| Crystal | Space group | System | Functional | Remark | Ordinary weak-field Hall coefficient at 295 K (negative if electron-like) (field along a) [×10⁻¹⁰ m³/C] | Ordinary weak-field Hall coefficient at 295 K (negative if electron-like) (field along b) [×10⁻¹⁰ m³/C] | Ordinary weak-field Hall coefficient at 295 K (negative if electron-like) (field along c) [×10⁻¹⁰ m³/C] | Ordinary weak-field Hall coefficient at 295 K (negative if electron-like) (averaged over directions) [×10⁻¹⁰ m³/C] |
|---|---|---|---|---|---|---|---|---|
| NbNiSi | Pnma, orthorhombic | structure optimized with r2SCAN, axes chosen so that c > a > b | r²SCAN with spin–orbit coupling + Boltzmann transport with a constant relaxation time | the same calculation in r2SCAN missed its lab check on Hall coefficients for a constant mean free path; a component's sign depends on the scattering that is assumed | -5.04 | -2.11 | -5.93 | -4.36 |